At the DFT (PBEsol) level, Nb8Ni (space group I4/mmm) shows a B0 of 188 GPa.
According to DFT (PBEsol), SrAuZn2Sn (space group I4mm) has a B0 of 66 GPa.
At the DFT (PBEsol) level, KLiCdO2 (space group C2/m, #12) shows a B0 of 53 GPa.
According to MACE-MPA-0 (machine-learned potential), Pd4Se5S3 (space group R3) has a B0 of 70 GPa.
According to r2SCAN meta-GGA, BaMnAlIn2 (space group P4/mmm) has a B0 of 64 GPa.
According to r2SCAN meta-GGA, Sr2Cu2BiSb (space group C2/m) has a B0 of 50 GPa.
At the DFT (PBEsol) level, Sr3YZn4 (space group P4/mmm, #123) shows a B0 of 36 GPa.
According to DFT (PBEsol), SrRh2Sn2 (space group I4/mmm, #139) has a B0 of 87 GPa.
According to SevenNet-l3i5+D3(BJ) (machine-learned potential), CdMgZn4Te6 (space group Cm, #8) has a B0 of 46 GPa.
At the PET-OMAD-S (machine-learned potential) level, MgAlInTe4 (space group Ama2, #40) shows a B0 of 29 GPa.
According to PET-OMat-S (machine-learned potential), WHf2S6 (space group P-31m, #162) has a B0 of 104 GPa.
At the DFT (PBEsol) level, TiNb5Mo4Co2 (space group I4mm, #107) shows a B0 of 220 GPa.